DFT results

Formula	Symmetry	System	Method	Remark	Result
RbDyO2	R-3m	Zr at the Dy position (Zr_Dy)	r²SCAN with HSE06 band edges	further charges may be stable; 4f levels left out	ε(+/0) − Ev 4.54 eV; Ec − ε(+/0) 0.53 eV
Sr2ZnBiP	P21/m	Zn vacancy	DD-RSH-CAM	-	ε(0/−) − Ev 0.31 eV; Ec − ε(0/−) 0.61 eV; ε(−/2−) − Ev 0.37 eV; Ec − ε(−/2−) 0.56 eV